Calculated properties

Calculations on wurtzite Al0.67Sc0.33N with Be on 2.08% of the cation sites and O on 2.08% of the anion sites (0 GPa, one Al31Sc16BeN47O quasirandom supercell, lowest of the unconstrained ferroelectric switching paths found, 48 formula units) with HSE06 on r2SCAN+rVV10 geometries (remark: not checked against measurements) yield an energy barrier for polarization reversal of 61.7 meV per formula unit.